Computed values

formula	space group	method	E_f [eV atom⁻¹]
cubic perovskite CsYbF3	-	r2SCAN+rVV10	-3.64
trirutile LiV2F6	-	r2SCAN+U	-3.16
B1 Mg1	No. 194	DFT-r2SCAN	-0.12
PdBr4Cl2	Immm	r2SCAN+rVV10	-0.19
Ba2AcNb7O17	P2/m	DFT-r2SCAN	-3.01
B2 Ca1 Mg7	No. 156	DFT-r2SCAN	-0.04
Au1 Li3 S2	No. 132	r2SCAN+rVV10	-1.14
Ag1 Li1 S2 Zn1	No. 10	r2SCAN+rVV10	-0.78